First-principles data

Y2RhAl4Ge2 (space group I4/mmm), (100) surface, 8.3 Å film by SevenNet-0 (machine-learned potential) -> surface energy 0.96 J/m²